gas-phase reaction [SrCl2]2 → 2 SrCl2
functional: ωB97M-V//PBE0-D3(BJ)
remark: not checked against measurements
ΔH_diss at 298 K: 236.5 kJ/mol
ΔGr at 298 K and 1 bar: 184 kJ/mol
ΔGr at 500 K and 1 bar: 148 kJ/mol
ΔGr at 700 K and 1 bar: 112 kJ/mol

gas-phase reaction [BMe2(OH)]2 → 2 BMe2(OH)
functional: PBE0-D3(BJ)
remark: not checked against measurements; the dimer is a loose pair
ΔH_diss at 298 K: 20.8 kJ/mol
entropy change of the reaction at 298 K and 1 bar: 141 J/(mol K)

gas-phase reaction Sc2(N(CH3)2)6 → 2 Sc(N(CH3)2)3
functional: rev-vdW-DF2//PBE0-D3(BJ)
remark: not checked against measurements
heat of dissociation at 298 K: 228.4 kJ/mol

gas-phase reaction [ZrF4]2 → 2 ZrF4
functional: CCSD(T)//PBE0-D3(BJ)
remark: not checked against measurements
ΔH_diss at 298 K: 104.5 kJ/mol

gas-phase reaction Al2(C2H5)6 → 2 Al(C2H5)3
functional: PBE0-D3(BJ)
remark: not checked against measurements
heat of dissociation at 298 K: 103.4 kJ/mol
ΔrS(298 K, 1 bar): 221 J/(mol K)

gas-phase reaction [Zn(acac)2]2 → 2 Zn(acac)2, acac: acetylacetonato
functional: r2SCAN-D4//PBE0-D3(BJ)
remark: not checked against measurements; the dimer is a loose pair
ΔH_diss at 298 K: 55.5 kJ/mol

gas-phase reaction [BH2(NMe2)]2 → 2 BH2(NMe2)
functional: ωB97M-V//PBE0-D3(BJ)
remark: not checked against measurements
ΔH_diss at 298 K: 80.6 kJ/mol
ΔGr at 298 K and 1 bar: 21 kJ/mol
ΔGr at 500 K and 1 bar: -20 kJ/mol
ΔGr at 700 K and 1 bar: -60 kJ/mol

gas-phase reaction [HfF4]2 → 2 HfF4
functional: CCSD(T)//PBE0-D3(BJ)
remark: not checked against measurements
ΔH_diss at 298 K: 105.5 kJ/mol

the gas-phase reaction [ZnBr2]2 → 2 ZnBr2
functional: PBE0-D3(BJ)
remark: not checked against measurements
ΔH_diss at 298 K: 86.5 kJ/mol
entropy change of the reaction at 298 K and 1 bar: 135 J/(mol K)

gas-phase reaction [CuI]2 → 2 CuI
functional: ωB97M-V//PBE0-D3(BJ)
remark: not checked against measurements
ΔH_diss at 298 K: 223.0 kJ/mol
ΔGr at 298 K and 1 bar: 180 kJ/mol
ΔGr at 500 K and 1 bar: 150 kJ/mol
ΔGr at 700 K and 1 bar: 120 kJ/mol

the gas-phase reaction [Ti(NCO)4]2 → 2 Ti(NCO)4
functional: ωB97M(2)//PBE0-D3(BJ)
remark: not checked against measurements
ΔH_diss at 298 K: 66.3 kJ/mol

gas-phase reaction [GaCl]2 → 2 GaCl
functional: PBE0-D3(BJ)
ΔH_diss at 298 K: 64.5 kJ/mol
entropy change of the reaction at 298 K and 1 bar: 127 J/(mol K)